First-principles data

Rb₅RhSeO₂ (space group P4/mmm, no. 123); DFT-PBEsol; incompressibility: 23 GPa
CaYSeS (space group P4mm, no. 99); DFT (r2SCAN); incompressibility: 73 GPa
In₃GaAl₃P₇ (space group R3m, no. 160); PET-OMAD-S+D3(BJ) (machine-learned potential); incompressibility: 78 GPa
Pb₂SSe (space group R3m, no. 160); DFT (LDA); incompressibility: 59 GPa
HfCuSi (space group P63/mmc); DFT (r2SCAN); incompressibility: 154 GPa
Ta₄Au (space group Fmmm, no. 69); EAM (force field) (remark: doubtful: it relaxed to a cell whose proportions differ from the given one's by over 8%); incompressibility: 168 GPa
Nb₂RuCu₃ (space group P6₃/mmc, no. 194); PET-OMat-S (machine-learned potential); incompressibility: 183 GPa
TlHBr₂ (space group I4/mcm, no. 140); hybrid DFT (HSE06); incompressibility: 13 GPa
YNi₃Al₂ (space group Cmmm, no. 65); PET-OMat-S (machine-learned potential); incompressibility: 122 GPa
Fe₇Mn₃PdNi₃ (space group P4mm, no. 99); PET-OMat-S (machine-learned potential); incompressibility: 152 GPa
CaTlO₆I (space group P312, no. 149), at the lattice parameters of BaTlO₆I; DFT (r2SCAN); incompressibility: 38 GPa
Ta₃CuAu₂Zn₆ (space group Cmmm, no. 65); PET-OMat-S (machine-learned potential); incompressibility: 130 GPa
SrTlO₆Br (space group P312, no. 149), at the lattice parameters of SrTlO₆I; hybrid DFT (HSE06); incompressibility: 67 GPa
L12 Ni3Ge (space group Pm-3m); DFT (LDA); incompressibility: 245 GPa
VTaGe (space group I4/mmm, no. 139); hybrid DFT (HSE06) (remark: doubtful: the cell is unstable against strain in DFT); incompressibility: 176 GPa
AgPdSn (space group F4̄3m, no. 216); DFT-PBEsol; incompressibility: 107 GPa